Computed values

At the HSE06 on r²SCAN geometries level, a Ga atom (bonded to 4 O; 2.04 Å from the defect) at an O vacancy (charge +2; the missing O was bonded to 2 In and 1 Ga; nearest metals Ga at 2.0 Å, In at 2.4 Å, Zn at 2.8 Å, Ga at 2.8 Å and In at 2.8 Å) in a-InGaZnO4 at a low density of 4.75 g/cm³ (remark: such values missed their lab check; a learned potential made the glass; includes a lasting rearrangement of the glass) shows a ⁷¹Ga C_Q of -10.5 MHz.